Within DD-RSH-CAM, a W atom occupying a Ga lattice site ($\mathrm{W_{Ga}}$) in AlGa$_3$P$_4$ (space group P-43m) (alloy with ordered site occupancies) is found to have a distance from the W atom to its nearest neighbour, P (charge +1) of 2.35 Å, a displacement of the W atom from the lattice site (charge +1) of 0.01 Å, a distance from the W atom to its nearest neighbour, P (charge 0) of 2.34 Å, a displacement of the W atom from the lattice site (charge 0) of 0.01 Å, a distance from the W atom to its nearest neighbour, P (charge -1) of 2.33 Å and a displacement of the W atom from the lattice site (charge -1) of 0.01 Å.